First-principles data

HfZrO4 [Pc, No. 7], complex of substitutional tantalum on the hafnium site and substitutional scandium on the hafnium site, polar orthorhombic phase, Hf and Zr in alternate (001) planes, charge +1, spin 1/2, about C1 symmetry, nucleus: Sc with 7 O at 2.11 to 2.42 Å, part of the defect, 2.16 Å from the atom with the most spin / DFT-HSE06 (remark: not checked against measurements) / ⁴⁵Sc quadrupolar coupling constant CQ: -12.9 MHz / asymmetry of the EFG tensor: 0.74